1. Mg2MnB6 (C2/m), (001) surface, 6.1 Å film: PBEsol mean nearest-neighbor separation 1.873 Å, separation of the film's two opposite outermost atomic planes 4.331 Å, shortest interatomic distance d_min 1.630 Å
2. GeSiO4 (Pmn21): PBEsol volumetric mass density 5.281 g/cm³, mean nearest-neighbor separation 1.814 Å, a-axis lattice constant 2.785 Å, unit-cell parameter b 8.649 Å, lattice constant c 4.301 Å, Ge–neighbour distance averaged over the 6 closest atoms 1.878 Å